DFT results

1. α-aluminum oxide, substitutional Au impurity at the Al site, direction-averaged, q = +2, n_def = 1e20 cm⁻³, carrier-phonon scattering not included: HSE06 (partly with r²SCAN force constants) + T-matrix and Boltzmann transport (remark: the same calculation in r2SCAN missed its lab check on dopants that give free carriers; the defect's scattering is probably a little low; may not be converged in the phonon mesh) LTC at 300 K with a 20 nm boundary MFP 10.0 W/(m·K), LTC at 300 K with a 100 nm boundary MFP 14.4 W/(m·K), LTC at 300 K with a 1000 nm boundary MFP 19.7 W/(m·K)
2. amorphous-phase SiO2, reaction Si-O + HCl → Si-Cl + H-O of one molecule with one Si-O bond, one scissile bond of 1.62 Å selected for a low-lying transition state, with 4 O around the target Si and 2 Si around the leaving O, whose other bond is at 128° to it: transition-state theory on r²SCAN+rVV10 (remark: not checked against measurements; a learned potential made the glass; the highest of 2 saddles; rough, as the saddle's unstable mode wasn't resolved; a higher saddle may lie on the way; no tunnelling or back reaction) log10(A/s⁻¹) at 25 °C (ZPE term included in A) 9.6, decadic logarithm of the rate coefficient in s⁻¹ for a molecule in the site neighbouring the bond at 400 °C 2.5, log10 of the number of reactions per bond per second at 400 °C when equilibrated with the gas at 1 bar -1.1, log10(A/s⁻¹) at 400 °C (ZPE term included in A) 10.2, decadic logarithm of the rate coefficient in s⁻¹ for a molecule in the site neighbouring the bond at 900 °C 5.9, log10 of the number of reactions per bond per second at 900 °C when equilibrated with the gas at 1 bar 1.6
3. CO2 adsorbate on the Al/Ni-terminated NiAl(110) facet: rev-vdW-DF2 (remark: this method missed its lab check on binding energies) G_ads (harmonic), 10 Pa, 200 °C 0.47 eV, G_ads (harmonic), 10 Pa, 300 °C 0.72 eV, G_ads (harmonic), 10 Pa, 400 °C 0.96 eV
4. gas-phase dissociation ZnH(OEt)⁺ → Zn(OEt) + H⁺: ωB97M-V//ωB97X-D3(BJ) (remark: not checked against measurements) ΔE of dissociation at 0 K 7.85 eV
5. Si–N bond-breaking reaction of Si(NH2)3-NHSiH3 (a cluster representing silicon nitride) with HF and acetic acid in water, associative reaction path, 1 M etchant as a preformed complex, 3 added explicit waters: ωB97M-V/SMD//B3LYP-D4 (remark: this method missed its lab check; probably overstates the barrier, as another protonated group would leave first; ωB97M-V's Si-N barriers are far below those from measured etch rates) electronic part (gas phase) of the Gibbs activation barrier at 25 °C 50.6 kJ mol⁻¹, continuum solvation correction ΔΔG_solv to the free-energy barrier at 25 °C -12.8 kJ mol⁻¹, zero-point vibrational energy (ZPVE) contribution to the Gibbs energy of activation at 25 °C -7.3 kJ mol⁻¹, thermal enthalpy correction to ΔG‡ (excluding ZPE) at 25 °C 0.7 kJ mol⁻¹, entropic barrier −TΔS‡ at 25 °C -1.4 kJ mol⁻¹
6. bare RuAl(110), surface Al atom (bonded to 6 Ru and 4 Al, and to Al of the adsorbate; 0.1 Å below the adsorbate-free surface's top heavy atom) beside intact adsorbed AlCl3, coverage 1.00 per nm²: RPBE ΔSCF on r²SCAN+rVV10 geometries (remark: its lab check passed, but had no case like this; its calibration, in a metal, may not carry over; at best metastable, as a reacted form is lower) BE(Al 2p3/2) relative to the Fermi edge with single-line experimental calibration 71.93 eV
7. clean (111) surface of rhodium, O atom (bonded to H and C, and to Rh of the surface; donating an H bond to O) of intact adsorbed hexafluoroacetylacetone (enol), adsorbed at an areal density of 1.01/nm²: PBEsol ΔSCF on r²SCAN+rVV10 geometries (remark: not checked against measurements) core-level O 1s binding-energy shift (relative to O bonded to H and C in gaseous Hhfac, after adding the adsorbate-free surface's work function) -2.78 eV
8. fcc iridium (111) junction with a 15-atomic-plane Ta-terminated rock-salt TaN(111) liner, stack listed bottom to top, 4:3:4 surface unit cells, maximum strain 0.7%, twist between close-packed rows of successive crystals 30° then 30°, leads aligned: RPBE (remark: the same calculation in r2SCAN missed its lab check; an idealized interface; a lower structure may exist) interface work of adhesion, TaN/top Ir 5.33 J m-2
9. gaseous BCl2(OSiH3), name: dichloro(siloxy)borane: ωB97X-D3(BJ) zero point energy (ZPE) 1.019 eV, minimum harmonic frequency ω_min 88 cm-1, maximum harmonic vibrational wavenumber 2294 cm-1
10. Si adatom on LuSi(110) (CrB prototype, Si-terminated), unreconstructed surface, lowest-energy termination: RPBE (remark: the same calculation in r2SCAN missed its lab check on pure metals' adatoms; uses lower magnetic states in which it wasn't relaxed) migration barrier parallel to [001] 0.85 eV, diffusion activation energy Q = E_f + Em along [001], stoichiometric crystal at 300 °C 1.36 eV, migration barrier across [001] 1.13 eV, Arrhenius activation energy for diffusion (formation + migration) at right angles to [001], stoichiometric material at 300 °C 1.64 eV
11. beta-Ga2O3 (C2/m), interstitial N, charge +1, spin 1, about Cs symmetry: DD-PBE0 on HSE06 geometries (remark: such values missed their lab check; not corrected for spin contamination; values under 150 MHz may be the supercell's) axial ZFS DSS from the spin-spin interaction alone 31696 MHz, spin-spin ZFS parameter abs(ESS) 16 MHz
12. HfMo2 (Fd-3m), crystal structure from r2SCAN: PBEsol + Boltzmann transport with a constant mean free path (remark: not checked against measurements) transverse orbital magnetoresistance Δρ/ρ at Bλ = 100 T nm (averaged over three axes) 0.52 %, transverse orbital magnetoresistance Δρ/ρ at Bλ = 1000 T nm (averaged over three axes) 23 %, three-axis-averaged longitudinal orbital magnetoresistance at Bλ = 100 T·nm 0.12 %, three-axis-averaged longitudinal orbital magnetoresistance at Bλ = 1000 T·nm 4.0 %
13. dissociative electron ionisation of an isolated SnF3 molecule into SnF2⁺, atomic fluorine and 2 outgoing electrons: r²SCAN-D4//ωB97X-D3(BJ) (remark: not checked against measurements) 0 K thermochemical threshold energy 13.67 eV
14. gaseous IrF3Cl, name: chlorotrifluoroiridium: binary-encounter-Bethe (BEB) theory on Hartree-Fock orbitals with an ωB97M-V threshold (remark: not checked against measurements; Hartree-Fock's electronic state may differ from DFT's) electron-impact total ionization cross section (TICS) at 15 eV 0.332 Å², electron-impact total ionization cross section (TICS) at 20 eV 1.60 Å², electron-impact total ionization cross section (TICS) at 30 eV 4.58 Å², electron-impact total ionization cross section (TICS) at 50 eV 7.71 Å², electron-impact total ionization cross section (TICS) at 70 eV 8.89 Å², electron-impact total ionization cross section (TICS) at 100 eV 9.34 Å²
15. conversion of the ring species cyclo[CCHCHCH(O)CHCH]* to cyclo[CCCHCH(O)CHCH]* with release of H* onto Mo(110): RPBE//rev-vdW-DF2 energy barrier for the surface reaction from the adsorbed initial state 0.40 eV
16. monoclinic HfO2(-111) hydroxylated to 2.3 bridged and 2.3 terminal OH groups/nm², Ru atom (bonded to 4 O, and to 2 O of the surface) of intact adsorbed RuO4, adsorbed at an areal density of 0.76/nm²: PBEsol ΔSCF on r²SCAN+rVV10 geometries (remark: its lab check passed, but had no case like this; its calibration, in a metal, may not carry over; less sure, as electrons probably drifted into a level that the hole pulls down; functionals disagree widely; less sure for a transition metal in a compound) Ru 3d5/2 XPS binding energy referred to the vacuum level of the surface before adsorption and calibrated to a single measured peak 291.50 eV
17. additional F atom in a-WN, averaged over structural models, half occupation of the deepest site at equilibrium with ideal-gas F2: DFT (r2SCAN) (remark: not checked against measurements; a cell of the glass isn't fully settled; a learned potential made the glass) base-10 logarithm of the gas pressure in bar at 25 °C -85.4, base-10 logarithm of the gas pressure in bar at 100 °C -66.5, base-10 logarithm of the gas pressure in bar at 400 °C -32.9
18. a-Si3N4 with 4.3 NH2/nm² and 4.3 NH/nm², Mo(CO)6 adsorbed on a full inhibitor layer of acetic acid (bound by AcOH + NH2* → C2H3O2* + NH3; 4.3 per nm²), less one molecule per cell,, 1.16 nm² of surface per supercell: ωB97M-V//r²SCAN+rVV10 (remark: not checked against measurements; one patch of a glass that a learned potential made; the slab has a lower form) energy change on adsorption of the intact molecule (negative if bound) -0.67 eV
19. monoclinic (P21/c) HfO2 with Y on 6.25% of the cation sites and compensating vacancies on 1.56% of the O sites, with the dopants filling adjacent cation planes in turn, normal to the polar phase's c axis, stress-free, Hf30Y2O63 cell: r²SCAN+rVV10 crystallographic density 9.790 g cm⁻³, effective polar vibrational mode frequency 342 cm-1
20. zinc sulphide (ZnS) (F-43m), intrinsic stacking fault (ISF) on (111), n = 2×10²⁰ cm⁻³: LDA on r²SCAN geometries (remark: not checked against measurements) planar fault energy 18.2 mJ/m²
21. cobalt (Co) (P6_3/mmc), vacancy-trapped hydrogen, FM, H coordinated by 5 Co, including the vacancy formation energy, relative to H2 gas: PBEsol on rescaled RPBE geometries (remark: not checked against measurements) heat of solution without zero-point correction 1.76 eV, E_sol incl. RPBE ZPE 1.78 eV
22. amorphous mixed oxide of indium, gallium and zinc in the atomic proportions 10:1:1, In atom (bonded to 6 O; 3.05 Å from the defect) at an O vacancy holding two H (charge 0; as two H on metals; the missing O was bonded to 4 In; nearest metals In at 2.1 Å, In at 2.2 Å, In at 2.3 Å, In at 2.3 Å and In at 3.4 Å): LAK on r²SCAN geometries (remark: such values missed their lab check, which had only other elements; a learned potential made the glass) ¹¹⁵In NQCC (C_Q) 244 MHz
23. reactant complex of the gas-phase reaction Mo(cyclo[CH2CHCHCHCHCHCH])(CO)2 + HOSiH2OSiH2OH → MoH(cyclo[CH2CHCHCHCHCHCH])(OSiH2OSiH2OH)(CO)2, singlet; second reactant: a molecular model of a pair of neighbouring silanols; surface modeled: silica: ωB97X-D3(BJ) entropy change from the isolated reactants at 298 K and 1 bar -200.1 J/(mol K), Mo–Si bond length (additional bond between the reactants) 2.49 Å, MBO of the extra Mo–Si bond between the two reactants 0.71, Mo–H bond length (additional bond between the reactants) 1.71 Å, MBO of the extra Mo–H bond between the two reactants 0.57, Hirshfeld charge of the first reactant fragment 0.24 e
24. the gas-phase dissociative electron attachment e⁻ + TiF4(PH3) → TiF4⁻ + PH3: ωB97M-V//ωB97X-D3(BJ) (remark: not checked against measurements) 0 K thermochemical threshold energy -1.59 eV